{"formula": "amorphous indium gallium zinc oxide with an atomic ratio of In:Ga:Zn = 3:1:2", "case": "Ga atom (bonded to 4 O; 3.25 Å from the defect) at an O vacancy (charge +2; the missing O was bonded to 1 In, 1 Ga and 2 Zn; nearest metals Zn at 2.3 Å, In at 2.7 Å, Zn at 2.7 Å, Ga at 2.9 Å and Ga at 3.3 Å)", "xc": "LAK on r2SCAN geometries", "remark": "such values missed their lab check; a learned potential made the glass", "⁷¹Ga quadrupole coupling constant (C_Q) [MHz]": 11.7}
{"formula": "Hf(NMe2)4 adsorbed on Ru(0001), with a full layer of H in fcc hollows", "case": "coverage 0.99 per nm², intact", "xc": "rev-vdW-DF2", "remark": "partly dissociated, with a bond stretched by over 18%; a bond of the surface opens", "d_min(Hf_ads-Ru_surf) [Å]": 3.19}